Calculated properties

CaBe4CN2 [#166]; r2SCAN; volume: 8.2 Å³ per atom
ZrRu2O5 [Cmcm]; r2SCAN; calculated band gap: 0.00 eV